DFT results

| Formula | Space group | System | Theory | Result |
|---|---|---|---|---|
| SnGe7Se7Te | Pmm2 | neutral point defect v_Se (site 3 of 5), 32 atoms per supercell | PBEsol | total magnetization of the cell 0.057 μ_B; maximum site-projected spin moment 0.005 μ_B |
| OsRbCsO4 | I-4 | (100) face, film thickness 16.6 Å | r2SCAN | conduction band minimum below the vacuum level 3.3 eV |
| Cd2GeSe4 | I-4 | neutral point defect O_i, 35 atoms per supercell | DD-r2SCANH | calculated largest spacing between adjacent energy levels near the Fermi level 2.228 eV; calculated ε(lowest unoccupied) − ε(highest occupied) 2.228 eV |
| SnPdLu | P31m | point defect Y_Lu, 1/9 substitution | PBEsol | N(E) within ~0.4 eV of EF 0.391 states/eV per atom |